First-principles data

formula, symmetry, system, theory, lattice thermal conductivity along c at 300 K by the Boltzmann equation in r2SCAN [W/(m K)], experiment
Na₄WO₅, "P2₁/c, monoclinic", temperature: 300, r2SCAN, 2.65, -
Be₈SnTe₁₀, "P222₁, orthorhombic", temperature: 300, r2SCAN+rVV10, 6.59, -
zinc-blende ZnPo, -, temperature: 300, r2SCAN+rVV10, 10.88, -
Mg3Sb2, P-3m1, temperature: 300, r2SCAN+rVV10, 1.60, thermal conductivity = 1.4 W/(m K) (300 K)